Computed values

Compound, Space group, Method, avg. NN distance at the Si site (2 neighbors) [angstrom]
Rb4ZnCdSiSn, Cm, HSE06, 2.465